Task: estimate the DFT-HSE06 result for In1 La1 Se2 (Pmn21, no. 31).
Answer: theoretical E_gap 1.67 eV

Task: estimate the DFT-HSE06 result for wurtzite-stannite Cu2ZnSiS4.
Answer: ΔE_f -0.71 eV per atom

Task: estimate the DFT-PBEsol result for Fe1 Mn1 Ni1 (I4mm, no. 107) (remark: doubtful).
Answer: polycrystalline longitudinal elastic wave velocity v_l 6.597 km s⁻¹, S-wave velocity of the polycrystalline material 3.789 km s⁻¹ and Θ_D (elastic) 573.5 K

Q: What does DFT-HSE06 give for Al4 Cu3 W1 (Cmmm, no. 65) (remark: without LO-TO splitting)?
A: The ω_max(Γ) is 337 cm-1.